Calculated properties

AlN(10-10) with coadsorbed NH<sub>2</sub> and H, one on each first-layer Al and N atom, respectively, Mg atom (in C5H5Mg; bonded to 3 C, and to 2 N of the surface) of the adsorbed product of the step N-H* + MgCp2 → N-Mg(C5H5)* + CpH, coverage 1.08 × 10¹⁴ cm⁻² by r2SCAN on r2SCAN+rVV10 geometries (remark: the product may have lower forms) => Bader charge of Mg (ground state) 1.64 e, Bader charge of Mg (with the core hole, counting its charge) 2.04 e, adsorbate's gain of Bader electrons with the core hole (which overstates the charge transfer) 0.32
cubic GaP, Mg–vacancy defect pair (Mg<sub>Ga</sub>–V<sub>Ga</sub>), charge -2, atom: Mg with 4 P at 2.47 to 2.69 Å, part of the defect by r2SCAN meta-GGA => Bader charge of Mg (ground state) 1.56 e